Computed values

crystal  system  functional  remark  tilt angle of the tails relative to the surface normal [°]
pristine Ir(111)  ordered monolayer of the sulfonic acid C4H10O3S (R-SO3H → RSO3* + ½ H2, R = butyl), molecular coverage 3.93 nm⁻², 1 per periodic cell  rev-vdW-DF2  this kind of calculation missed its lab check; such tilts were far too large  38